Computed values

HfTi2C2N in No. 156 | r2SCAN-L | cell volume per atom 11 Å³/atom
TiIrRhCu in No. 216 | vdW-DF2 | cell volume per atom 15 Å³/atom
As2SSe2 in No. 12 | r2SCAN+D3(BJ) | cell volume per atom 24 Å³/atom
SnGe in No. 216 | HSE06 | DOS within ~0.2 eV of E_F 0.006 states/eV per atom
AgPt in No. 129 | HSE06 | lowest Γ-point phonon frequency excluding acoustic modes (imaginary reported as negative) 76.54 1/cm
Rb4SSe in No. 123, +1% (001) biaxial strain | HSE06 | calculated minimum direct band gap 2.766 eV | E(ε) − E(0) 0.675 meV atom⁻¹ | average in-plane normal stress (+ tensile, − compressive) 0.310 GPa
Mg2AgGaTe4 in No. 121, under uniaxial strain of +3% in the [001] direction | PET-OMAD-S (machine-learned potential) | E(ε) − E(0) 2.521 meV atom⁻¹ | σ (uniaxial, tension positive) 0.864 GPa
Cd2Hg2ZnS5 in No. 160, -0.75% (0001) biaxial strain | Stillinger-Weber (force field) | E(ε) − E(0) 1.138 meV atom⁻¹ | average in-plane normal stress (+ tensile, − compressive) -1.032 GPa